First-principles data

RuS (space group P4/nmm), freestanding sheet, 1-layer slab / vdW-DF2 / electronic density of states near the Fermi level (within about 0.2 eV): 0.325 states/eV per atom
Ti2SnN (space group R3m), (11-20) surface, 6.1 Å film / r2SCAN / work function φ: 3.75 eV